Simulation summary

With r²SCAN ΔSCF on r²SCAN+rVV10 geometries, we obtain for a Ti atom (in Cl3Ti; bonded to 3 Cl, and to 3 O of the surface) of the adsorbed product of the step O-H* + TiCl4 → O-TiCl3* + HCl on amorphous Ta2O5 with 4.7 OH per nm² (coverage 0.79 per nm²) (remark: not checked against measurements; one small patch, and a learned potential made the glass; the surface is metastable, as it has a lower form; the product may have lower forms; less sure for a transition metal in a compound) an initial-state part of the Ti 2p3/2 shift (relative to Ti bonded to 4 Cl in gaseous TiCl4) of -0.64 eV.